Mo(Ca) Σ3 (112)/[1-10] symmetric tilt grain boundary, bcc Mo host with Ca at the boundary, solute at the most compressed Mo site of the GB, 1 atom per 0.73 nm²
functional: r2SCAN
remark: this method missed its lab check
solute binding energy relative to a substitutional site in bulk Mo, negative if bound: 0.13 eV